Ge substituting for Si (3-fold site) in Ca2RuSi2 in C2/m (1 in 12) was studied in WC (remark: doubtful: it includes the strain energy of another functional's geometry), where its substitution energy E_sub equals 0.22 eV. Within DFT-PBEsol, TaPtZn2 in P4mm is found to have a lowest ω_opt(Γ) (< 0 if imaginary) of 105.1 1/cm.